{"formula": "CaFe(NO)(CN)5·4H2O", "sg": "P-1", "xc": "r2SCAN+rVV10", "elastic constant C44 [GPa]": 9.6, "elastic constant C55 [GPa]": 6.2, "elastic constant C66 [GPa]": 16.3, "elastic constant C14 [GPa]": -0.8, "elastic constant C15 [GPa]": -0.9, "elastic constant C16 [GPa]": 2.9}
{"formula": "La3IrAl3Ge2", "sg": "P-62m", "xc": "r2SCAN", "bulk elastic modulus [GPa]": 82}
{"formula": "Mn2CoSiO4", "sg": "Cm", "xc": "r2SCAN+U shifted to the HSE06 gap", "refractive index at 589 nm for light polarized at 4° to a": 2.03, "refractive index n along [010] at λ = 589 nm": 2.56, "refractive index at 589 nm approximately along c*": 2.90}
{"formula": "Ir3NiO6", "sg": "P2/m", "xc": "r2SCAN+U", "magnitude of ms(Ni) with SOC [μB]": 1.68, "spin contribution to the total magnetic moment with SOC [μB per formula unit]": 1.70}
{"formula": "Sn2In6Au", "sg": "P-62m", "xc": "r2SCAN", "interband imaginary permittivity ε″ at 0.5 eV": 161, "interband imaginary permittivity ε″ at 0.75 eV": 102, "interband imaginary permittivity ε″ at 1 eV": 95, "interband imaginary permittivity ε″ at 1.25 eV": 59, "interband imaginary permittivity ε″ at 1.5 eV": 45, "interband imaginary permittivity ε″ at 2 eV": 27}
{"formula": "Au6Pd2Zr", "sg": "C2/m", "xc": "r2SCAN", "ρλ along the worst axis [×10⁻¹⁶ Ω m²]": 19.1}
{"formula": "Pd2Cr2C", "sg": "R-3m", "xc": "r2SCAN", "mean net atomic charge of Cr from Bader analysis [e]": 1.10, "mean net atomic charge of Pd from Bader analysis [e]": -0.34, "mean net atomic charge of C from Bader analysis [e]": -1.52}
{"formula": "La5AgAl2", "sg": "I4/mcm", "xc": "r2SCAN", "volume per atom [Å³ per atom]": 31.3}
{"formula": "Li3B5O10H2", "sg": "P41212", "xc": "r2SCAN", "electron density-of-states effective mass [mₑ]": 0.65, "effective conduction band density of states (300 K) [cm⁻³]": 1.3e+19, "CB1–CB2 separation [eV]": 0.39, "effective hole mass [mₑ]": 25, "density of states effective mass of holes [mₑ]": 20, "effective density of states in the valence band at room temperature [cm⁻³]": 2.2e+21}
{"formula": "Zn2Ca8P", "sg": "C2/m", "xc": "r2SCAN", "Zn local moment [μB]": 0.04, "P local moment [μB]": 0.03}
{"formula": "Rh3Tl2NaO8", "sg": "R3m", "xc": "r2SCAN", "Bader volume averaged over Na sites [Å³]": 9.0, "Bader volume averaged over Tl sites [Å³]": 20.6, "Bader volume averaged over Rh sites [Å³]": 12.0, "Bader volume averaged over O sites [Å³]": 12.3}
{"formula": "YbH6P3O6", "sg": "C2/m", "xc": "r2SCAN+rVV10", "energy offset ΔE to the next same-spin valence band [eV]": 0.01, "magnitude of the VBM offset between spin channels [eV]": 0.34}